Simulation summary

hybrid DFT (HSE06) gives O_i near Al2O3/Ga-terminated GaAs(001) (1.0 Å into the amorphous Al2O3 from interface 2, the lower cation-terminated (001) face of GaAs against Al2O3, bonded to 1 Al + 2 Ga at charge +2, bonded to 1 Al + 2 Ga at charge -2) (remark: one site in one model; includes a wider rearrangement of the stack; the defect moves or rebonds away from this site; not converged with the cell's size; this method missed its lab check) an ε(0/-2) − E_VBM, GaAs of 0.97 eV, a distance below the GaAs CBM of the Fermi level at which charge states 0 and -2 have equal formation energy of 0.28 eV, a trap energy E_T − E_V for the 0/-2 transition, with respect to the a-Al2O3 valence band of 3.73 eV and a trap depth below the conduction band of amorphous Al2O3, 0/-2 transition of 1.71 eV.
hybrid DFT (HSE06) gives a vacant arsenic site near the boundary between the HfO2 overlayer and gallium-terminated GaAs(001) (interface 1 (HfO2 on the upper cation-terminated (001) face of GaAs), 4.7 Å into GaAs, bonded to 4 Ga) (remark: one site in one model; the defect moves or rebonds away from this site; not converged with the cell's size; this method missed its lab check) an ε(-1/-3) − E_VBM, GaAs of 1.04 eV, a distance below the GaAs CBM of the Fermi level at which charge states -1 and -3 have equal formation energy of 0.21 eV, a trap energy E_T − E_V for the -1/-3 transition, with respect to the a-HfO2 valence band of 3.20 eV and a trap depth below the conduction band of amorphous HfO2, -1/-3 transition of 2.35 eV.